DFT-r2SCAN predicts that vacancy-mediated migration of magnesium in tetragonal iridium oxide (IrO₂) in #136 (Ir-site substitutional–vacancy pair, vacancy also on the Ir site) (remark: this method missed its lab check; a structure wasn't relaxed in its final electronic state) has an extrinsic diffusion activation energy (fixed vacancy concentration) of 5.05 eV.

optB86b-vdW on r2SCAN geometries predicts that vacancy-mediated migration of rhenium in hexagonal tantalum nitride (TaN) in #189 (Ta-site substitutional–vacancy pair, vacancy also on the Ta site) (remark: the same calculation in r2SCAN missed its lab check; may not be converged with the cell's size) has an extrinsic diffusion activation energy (fixed vacancy concentration) of 3.23 eV.

DFT-r2SCAN predicts that vacancy-mediated migration of hafnium in cubic RuTi in #221 (Hf substituting for Ru together with an Ru vacancy as the initial state, whose lowest-energy solute-vacancy complex places Hf on an Ti site) (remark: this method missed its lab check; a structure wasn't relaxed in its final electronic state; may not be converged with the cell's size; an upper bound) has an extrinsic diffusion activation energy (fixed vacancy concentration) of 3.51 eV.

DFT-r2SCAN predicts that vacancy-mediated migration of potassium in cubic nickel monoaluminide (NiAl) in #221 (Ni-site substitutional–vacancy pair, vacancy also on the Ni site) (remark: this method missed its lab check; may not be converged with the cell's size; an upper bound) has an extrinsic diffusion activation energy (fixed vacancy concentration) of 2.59 eV.

optB86b-vdW on r2SCAN geometries predicts that vacancy-mediated migration of tungsten in cubic ScAl in #221 (Al-site substitutional–vacancy pair, vacancy also on the Al site) (remark: the same calculation in r2SCAN missed its lab check; the whole cell distorts, so it may depend on the cell's size; an upper bound) has an extrinsic diffusion activation energy (fixed vacancy concentration) of 2.96 eV.

RPBE on r2SCAN geometries predicts that Hf migration by the vacancy mechanism in Mo3Si in Pm-3n (on Mo's site, paired with a vacancy of Mo) (remark: the same calculation in r2SCAN missed its lab check) has an extrinsic diffusion activation energy (fixed vacancy concentration) of 2.86 eV.

optB86b-vdW on r2SCAN geometries predicts that vacancy-mediated migration of platinum in trigonal ditungsten carbide (W₂C) in #162 (W-site substitutional–vacancy pair, vacancy also on the W site) (remark: the same calculation in r2SCAN missed its lab check) has an extrinsic diffusion activation energy (fixed vacancy concentration) of 2.54 eV.

RPBE on r2SCAN geometries predicts that vacancy-mediated migration of tungsten in orthorhombic rhodium silicide (RhSi) in #62 (replacing rhodium, paired with a rhodium vacancy, b the shortest and c the longest axis) (remark: the same calculation in r2SCAN missed its lab check; an upper bound) has an extrinsic diffusion activation energy (fixed vacancy concentration) of 2.28 eV.

PBEsol on r2SCAN geometries predicts that vacancy-mediated migration of rhodium in hexagonal niobium nitride (NbN) in #187 (N-site substitutional–vacancy pair, vacancy also on the N site) (remark: the same calculation in r2SCAN missed its lab check; an upper bound) has an extrinsic diffusion activation energy (fixed vacancy concentration) of 2.27 eV.

RPBE on r2SCAN geometries predicts that Ge migration by the vacancy mechanism in Ta2N in P-31m (on Ta's site, paired with a vacancy of Ta) (remark: the same calculation in r2SCAN missed its lab check) has an extrinsic diffusion activation energy (fixed vacancy concentration) of 2.62 eV.

DFT-r2SCAN gives vacancy-mediated migration of lanthanum in orthorhombic dimolybdenum carbide (Mo₂C) in #60 (on the Mo site, paired with a V_Mo, axes a < c < b) (remark: this method missed its lab check) an extrinsic diffusion activation energy (fixed vacancy concentration) of 1.78 eV.

DFT-r2SCAN predicts that vacancy-mediated migration of bismuth in cubic tantalum carbide (TaC) in #225 (Ta-site substitutional–vacancy pair, vacancy also on the Ta site) (remark: this method missed its lab check; a saddle isn't fully relaxed) has an extrinsic diffusion activation energy (fixed vacancy concentration) of 4.80 eV.

optB86b-vdW on r2SCAN geometries gives vacancy-mediated migration of chromium in hexagonal titanium silicon carbide (Ti₃SiC₂) in #194 (Si-site substitutional–vacancy pair, vacancy also on the Si site) (remark: the same calculation in r2SCAN missed its lab check) an extrinsic diffusion activation energy (fixed vacancy concentration) of 0.79 eV.

DFT-r2SCAN gives Zn migration by the vacancy mechanism in VN in P-6m2 (on N's site, paired with a vacancy of N) (remark: this method missed its lab check; an upper bound; a structure wasn't relaxed in its final electronic state) an extrinsic diffusion activation energy (fixed vacancy concentration) of 2.72 eV.

optB86b-vdW on r2SCAN geometries predicts that Ni migration by the vacancy mechanism in V2AlC in P63/mmc (on Al's site, paired with a vacancy of Al) (remark: the same calculation in r2SCAN missed its lab check) has an extrinsic diffusion activation energy (fixed vacancy concentration) of 0.91 eV.